Simulation summary

According to DFT (PBEsol), MnCdCl2 in #12 has a mean distance between the cadmium site and the 12 closest atoms of 3.633 Å.

At the r2SCAN meta-GGA level, Li2BaCdSb2 in #12 shows a mean distance between the cadmium site and the 12 closest atoms of 3.105 Å.